Simulation summary

[harmonic transition-state theory on optB88-vdW//rev-vdW-DF2] the reaction HCOOH* + O* → HCOO* + OH* on Ru(0001) (remark: the same calculation in rev-vdW-DF2 missed its lab check on barriers): log10 k_fwd (s⁻¹ per site, unit coverages) at 200 °C = 9.4, log10 k_fwd (s⁻¹ per site, unit coverages) at 300 °C = 10.1, log10 k_fwd (s⁻¹ per site, unit coverages) at 400 °C = 10.6, common logarithm of the rate constant of the back reaction in s⁻¹ per site, at 300 °C and unit coverages = 7.1
[harmonic transition-state theory on optB88-vdW//rev-vdW-DF2] the reaction Mo(C6H6)* → Mo* + C6H6* on Mo(111) (remark: the same calculation in rev-vdW-DF2 missed its lab check on barriers; the saddle has no imaginary mode on a rigid slab; an earlier saddle may be higher): log10 of the rate constant of the forward reaction in s⁻¹ at 200 °C = 3.4, log10 of the rate constant of the forward reaction in s⁻¹ at 300 °C = 5.0, log10 of the rate constant of the forward reaction in s⁻¹ at 400 °C = 6.1, common logarithm of the rate constant of the back reaction in s⁻¹ per site, at 300 °C and unit coverages = 8.7